First-principles data

## Sc2Nb2SnGe (Imma)
TM results
remark: doubtful: the cell and its end members may not have kept one structure
ScNbGe–ScNbSn mixing energy (P4/nmm endmembers as reference): 26.61 meV/atom

## La2Rh (R-3m), -0.8% biaxial strain in the (0001) plane
r2SCAN meta-GGA results
N(E) within ~0.2 eV of EF: 1.032 states/eV per atom
average electron speed at the Fermi level: 3.537 10⁵ m/s
total energy per atom referenced to zero strain: 0.381 meV/atom
average in-plane stress (tensile positive): -0.389 GPa

## ordered GeSe0.5Te0.5 (Pmm2)
r2SCAN meta-GGA results
formation energy from the elements: -0.07 eV/atom

## LuHTeSe (Pm)
PET-MAD-S 1.6+D3(BJ) (machine-learned potential) results
Hill shear modulus: 19.87 GPa
E_Hill: 47.35 GPa
ν (Hill average): 0.192

## MgY3N (Pm-3m)
DFT (PBEsol) results
vL (polycrystal): 5.668 km/s
isotropic aggregate VS: 3.357 km/s
θD^el: 392.5 K

## NbPt2 (Immm), +3% uniaxial strain along [010]
r2SCAN meta-GGA results
N(E) within ~0.2 eV of EF: 0.518 states/eV per atom
average electron speed at the Fermi level: 6.577 10⁵ m/s
total energy per atom referenced to zero strain: 9.414 meV/atom
uniaxial stress (tension positive): 6.522 GPa

## Ta4CN (I-4m2)
HSE06 hybrid DFT results
remark: doubtful: it includes the strain energy of another functional's geometry
formation energy from the elements: -0.70 eV/atom

## TiWVC3 (P3m1)
N12 results
formation energy from the elements: -0.44 eV/atom